Q: What does r2SCAN give for BiIr₂O₆ in No. 162?
A: The largest spin magnetic moment in an atom-centered sphere is 0.55 Bohr magnetons.

Task: estimate the r2SCAN result for Mn₄P₂Sr in No. 65.
Answer: largest spin magnetic moment in an atom-centered sphere 3.50 Bohr magnetons

Q: What does r2SCAN+U+rVV10 give for Cl₆MnTl₂ in No. 225?
A: The largest spin magnetic moment in an atom-centered sphere is 3.13 Bohr magnetons.

Q: What does r2SCAN+U+rVV10 give for Cl₈FeP in No. 57?
A: The largest spin magnetic moment in an atom-centered sphere is 3.89 Bohr magnetons and the energy of the lowest competing magnetic order relative to the lowest altermagnetic order is -2.0 meV per magnetic atom.